First-principles data

Compound	Case	Method	Remark	Result
slab model of the orthorhombic Pca21 Hf0.5Zr0.5O2 (010) surface (free-standing, 6 cation layers)	polar axis c, Hf and Zr in alternate planes, 2×1 cell, bare, doped with 2 Gd for Hf and 1 O vacancy per 53 Å² cell, dopants in the second cation layer	r2SCAN+rVV10	not checked against measurements; includes a move of the O vacancy to the surface; the k-mesh can miss a band edge; 4f levels left out	ionisation energy (face near the dopants) 7.28 eV; ionisation energy (far face) 8.08 eV; electron affinity (face near the dopants) 3.15 eV; electron affinity (far face) 3.95 eV; calculated band gap (counting any surface states) 4.14 eV
T-phase (P42/nmc) Hf0.5Zr0.5O2 (112) film with 8 layers of metal ions and vacuum on both sides	indices for lattice parameters 3.6, 3.6 and 5.2 Å, cation planes alternately Hf and Zr, ε_biaxial = -1.5%, pristine surfaces	r2SCAN+rVV10	the same calculation in HSE06 missed its lab check; the k-mesh can miss a band edge	ionisation energy (from the bulk band edge, mean of both faces) 7.31 eV